Simulation summary

r²SCAN predicts that a neutral S vacancy in RbGeS2 [Pnma] has a change in net magnetic moment per vacancy of 0.00 μ_B.
HSE06 predicts that K2NiF4-type Sr2HfO4 has a calculated band gap of 5.27 eV.
r²SCAN+D4 predicts that ordered SiTe0.5S0.5 [Pmc2_1] has a ρ of 3.96 g/cm³, an energy above the convex hull of competing phases of 434 meV per atom and a DOS(E_F) of 0.13 per eV per atom.
r²SCAN gives Ti2Zn2Al [Cmmm] (remark: the magnetic order is undecided) a net magnetization of 0.34 Bohr magnetons per atom.
the study of a defect (r²SCAN, against HSE06's band edges) gives In-site Mg in In6MoO12 [R-3] an energy of formation of the defect with the Fermi energy at the gap centre, in the growth limit that favours it of 1.21 eV.
r²SCAN+rVV10, against HSE06's band edges gives Zn on Sn's site in MgCdSn2As4 [I-4] an acceptor level above the VBM of 0.14 eV and a deepest defect transition level, from the nearer of the VBM and CBM of 0.30 eV.
a hydrogen-like model (on r²SCAN+rVV10's band mass) predicts that an interstitial Na atom in Cd4Te2SeS [I-42m] (remark: a hydrogen-like estimate) has an E_C − E_D of 0.01 eV and a deepest defect transition level, from the nearer of the VBM and CBM of 0.01 eV.
r²SCAN gives Fe2Co3Ga [P-3m1] an enthalpy of formation of -0.25 eV atom⁻¹.
r²SCAN+rVV10 predicts that the (121) surface of Ti2GeO6 [Ibam] has a surface formation energy of 0.93 J m⁻².
r²SCAN+rVV10 gives a (201)-oriented SrAg2Bi2 surface [P4/nmm] a surface formation energy of 0.69 J m⁻².
r²SCAN predicts that Li3Sc(BO3)2 [P2_1/c] has an effective volume of the most weakly bound Li atom of -3.5 Å³ and a change in total magnetization of the cell upon extraction of one lithium atom of 0.92 μ_B.
r²SCAN predicts that La2Pd6As [Fm-3m] has a calculated band gap of 0.00 eV.